Relaxed structures from a DFT study of one impact of a neutral 50 eV Ar atom on Si(111), with one H on each top Si atom, after 5.2 exchanges per nm² of H for Cl; incident along the normal, aimed at a point 0.1 Å from the highest Si atom, on a line that passes 0.10 Å from H 1.5 Å above the top and 0.10 Å from Si at the top

They can include metastable forms, forms that only their symmetry keeps from distorting, and reference structures, such as a clean host or a free molecule. Many lattices were held, and may come from another functional. Learned potentials proposed many of the starting structures, and made any amorphous part.

A slab after an impact (6 Cl, 11 H and 72 Si atoms, net moment 1 μB), relaxed in r2SCAN with the first 27 atoms held:
89
Lattice="-5.7655 9.9861 0 -5.7655 -9.9861 0 0 0 27.7" pbc="T T F"
H -5.766 -5.548 2
H -7.687 -2.219 2
H -3.844 -2.219 2
H -9.609 1.11 2
H -5.766 1.11 2
H -1.922 1.11 2
H -7.687 4.438 2
H -3.844 4.438 2
H -5.766 7.767 2
Si -5.766 -5.548 3.496
Si -7.687 -2.219 3.496
Si -3.844 -2.219 3.496
Si -9.609 1.11 3.496
Si -5.766 1.11 3.496
Si -1.922 1.11 3.496
Si -7.687 4.438 3.496
Si -3.844 4.438 3.496
Si -5.766 7.767 3.496
Si -3.844 -6.657 4.28
Si -5.766 -3.329 4.28
Si -1.922 -3.329 4.28
Si -7.687 0 4.28
Si -3.844 0 4.28
Si 0 0 4.28
Si -5.766 3.329 4.28
Si -1.922 3.329 4.28
Si -3.844 6.657 4.28
Si -6.024 1.278 5.994
Si -3.87 -6.658 6.622
Si -7.686 -6.64 6.634
Si -5.759 -3.378 6.631
Si -1.958 -3.332 6.634
Si -0.054 0.007 6.627
Si -3.837 6.641 6.628
Si -7.798 -0.148 6.698
Si -3.85 -0.006 6.656
Si -5.738 3.504 6.695
Si -5.785 -7.78 7.449
Si -3.85 -4.47 7.452
Si -7.697 -4.433 7.469
Si -9.747 -1.179 7.482
Si -5.772 -1.185 7.45
Si -1.94 -1.152 7.457
Si -7.741 2.237 7.472
Si -3.84 2.248 7.462
Si -5.787 5.684 7.51
Si -5.79 -7.775 9.804
Si -3.865 -4.468 9.803
Si -7.705 -4.41 9.841
Si -9.664 -1.128 9.817
Si -5.776 -1.118 9.793
Si -1.95 -1.127 9.808
Si -7.704 2.156 9.839
Si -3.876 2.221 9.816
Si -5.791 5.537 9.851
Si -5.796 -5.559 10.604
Si -3.865 -2.252 10.58
Si -7.714 -2.167 10.626
Si -9.662 1.069 10.621
Si -5.762 1.072 10.625
Si -1.948 1.099 10.567
Si -7.718 4.388 10.58
Si -3.853 4.438 10.615
Si -5.813 7.75 10.637
Si -3.831 -2.25 12.934
Si -1.957 1.133 12.918
Si -7.706 4.321 12.931
Si -5.788 -5.546 12.963
Si -7.742 -1.749 12.973
Si -9.526 0.785 12.961
Si -5.932 0.818 12.964
Si -3.867 4.452 12.974
Si -5.855 7.725 12.988
Si -3.862 -0.006 13.624
Si -5.801 3.144 13.645
Si -9.577 -3.205 13.674
Si -5.863 -3.191 13.663
Si -0.067 -0.015 13.652
Si -9.599 3.131 13.663
Si -1.944 3.34 13.725
Si -7.739 6.535 13.734
H -2 -3.46 15.223
H -1.937 3.301 15.215
Cl -9.591 -3.298 15.749
Cl -5.811 -3.296 15.736
Cl -3.835 -0.016 15.704
Cl -0.078 0.015 15.73
Cl -9.603 3.226 15.733
Cl -5.811 3.223 15.718
